First-principles data

Crystal, Space group, System, Functional, Result
Sb2As2Se3Te3, Cm, "V_Sb[0] defect (site 1 of 2), periodic cell with 30 atoms", PBE+D3(BJ), mean outward NN displacement Δr around the defect -0.145 Å; largest displacement magnitude among host-lattice atoms 0.323 Å
SrZrO2, R3m, "(11-20) face, film thickness 3.6 Å", PBEsol, mean nearest-neighbour (NN) spacing 2.137 Å; film thickness measured between the outermost atomic centers 2.162 Å; smallest interatomic separation 2.049 Å